Within BEEF-vdW, a (110)-oriented Al1 Ir1 Ni1 Zr1 surface in F-43m (4.4 Å thick) is found to have a work function of 3.95 eV.
Within BEEF-vdW, substitutional Ru on the Si site in chalcopyrite ZnSiAs2 (1 of 8 replaced) (remark: doubtful: it includes the strain energy of another functional's geometry) is found to have a substitution energy of 1.22 eV.
As measured, undoped MgSiP2 (chalcopyrite, I-42d) has a band gap of 2.03 eV (298 K, pseudodirect, E perpendicular to c, photoconductivity). Within HSE06, Na substituting for Mg in chalcopyrite MgSiP2 in I-42d (1 in 16) (remark: doubtful: the k-mesh, or the interpolation on it, may be too coarse) is found to have a theoretical widest gap near the Fermi level of 1.637 eV.
Substitutional O on the N site (site 2 of 2) in As1 In4 N2 P1 in R3m (1 of 8 replaced) was studied in r2SCAN+SOC, where its density of states within about 0.4 eV of the Fermi level equals 0.107 states/eV per atom.
a (110)-oriented Nb5 S2 surface in I4/mmm (11.8 Å thick) was studied in BLYP (remark: doubtful: it includes the strain energy of another functional's geometry), where its surface energy equals 1.05 J/m2.
Within MS2, Al1 Ga1 S1 Se1 Te1 in P1 (remark: doubtful: it includes the strain energy of another functional's geometry) is found to have a formation energy of -0.69 eV/atom.
The (101) surface of ScCuOS in P4/nmm (9.9 Å film) was studied in HSE06, where its electron affinity equals 2.84 eV.
A neutral Te vacancy (site 3 of 4) in Pb6SSeTe4 in P1 (36-atom cell, from the pure elements) was studied in PBEsol, where its formation energy equals 1.96 eV.
a (100)-oriented Ge1 Ni3 Rh4 surface in I4/mmm (5.7 Å thick) was studied in PBEsol, where its mean distance to the nearest neighbour equals 2.481 Å, its distance between the film's outermost nuclei equals 4.237 Å and its shortest distance between two atoms equals 2.431 Å.
Within HSE06, a neutral Bi vacancy (site 2 of 2) in Bi3AsSe2 in C2/c (36-atom cell, from the pure elements) (remark: doubtful: it includes the strain energy of another functional's geometry) is found to have a formation energy of -1.03 eV.
Substitutional Sb on the Te site (next to 2 Cd and 2 Mg) in ordered Mg0.75Cd0.25Te in P-4m2 (1 of 16 replaced) was studied in r2SCAN+D3(BJ) (remark: doubtful), where its substitution energy equals 2.18 eV.
Hg2 Mg1 Se1 Te3 Zn1 in Pmm2 was studied in GAM, where its bulk modulus equals 31 GPa.